DFT results

We ran r²SCAN+rVV10 on Al_S (site 4 of 8) in monoclinic AsS2 [P2_1, monoclinic] (1 in 16) and found that its lattice parameter a is 7.462 Å, its b-axis length is 10.31 Å, its c is 7.626 Å, its average distance from the dopant atom to the nearest neighboring atom is 2.200 Å and its relative change in volume per atom is 2.799 %.